Simulation summary

Compound & System & Theory & Remark & Change in ideal work of separation per segregant atom, Rice-Wang thermodynamic model, segregant at its most favourable site on either fracture surface (negative if embrittling) [eV] \\
\hline
Cr at the (10-12)[1-210] symmetric tilt grain boundary in hcp Ru & one solute atom per 0.69 nm² & RPBE & only its sign in r2SCAN was checked against measurements & 0.47 \\